DFT results

MACE-MPA-0 (machine-learned potential) predicts that Cd$_{4}$S$_{2}$SeTe (C2/m, #12) has a cell volume per atom of 24 A^3/atom.

GGA-PBEsol predicts that Zr$_{2}$Ta$_{5}$C$_{7}$ (C2/m, #12) (+1.6% strain along [001], no Poisson relaxation) has a mean NN distance of 2.234 Å, a minimum distance from Zr to its nearest neighbors of 2.295 Å and a longest Zr bond length in the first coordination shell of 2.314 Å.

PET-OMAD-S (machine-learned potential) predicts that PbZn$_{3}$S$_{4}$ (R3m, #160) has a cell volume per atom of 22 A^3/atom.

r²SCAN predicts that MgCd5S6 (P3m1) (remark: without LO-TO splitting) has a top zone-centre optical mode of 369 cm-1.